First-principles data

Task: estimate the LAK on r²SCAN geometries result for an O atom (neighbours Ga at 1.91 Å (which has 5 O), In at 2.06 Å (5 O), In at 2.12 Å (3 O); 3.34 Å from the defect) at an O vacancy holding one H (charge 0; as H on metal; the missing O was bonded to 2 In and 1 Zn; nearest metals In at 1.9 Å, In at 2.2 Å, Zn at 2.4 Å, Ga at 3.4 Å and Ga at 3.6 Å) in amorphous InGaZnO4 (remark: not checked against measurements; a learned potential made the glass; it may ionize in a larger cell; this form is never the stable one in HSE06).
Answer: A_iso(¹⁷O) -85.0 MHz, ¹⁷O HFC tensor principal value of least magnitude -77.0 MHz, ¹⁷O hyperfine principal value (intermediate in magnitude) -78.0 MHz and principal ¹⁷O hyperfine coupling constant of largest magnitude -100 MHz